DFT results

According to transition-state theory on RPBE with r²SCAN+rVV10's prefactor, a single Mn adatom at a B step (with a triangular microfacet) of Ag(111) (remark: the same calculation in r2SCAN+rVV10 missed its lab check on barriers) has a rate per path of descending the step by a hop (25 °C) of 3.8e+06 s⁻¹, a rate per path of descending the step by a hop (100 °C) of 5.3e+07 s⁻¹, a rate per path of descending the step by a hop (250 °C) of 1.1e+09 s⁻¹ and a rate per path of descending the step by a hop (400 °C) of 5.7e+09 s⁻¹.